DFT results

A (112) slab of NiRhAs in P4/nmm (non-spin-polarized) was studied in DFT-r2SCAN, where its work function φ equals 4.72 eV.

Co₇Pt₃ in C2/m was studied in DFT-r2SCAN, where its calculated band gap equals 0.00 eV.

stannite-type CuZn₂GaSe₄ was studied in HSE06+D3, where its net spin moment equals 0.00 μB per atom.

Hf₂NiP in P2₁/m was studied in DFT-r2SCAN, where its shear modulus G equals 104 GPa and its tensile modulus equals 260 GPa.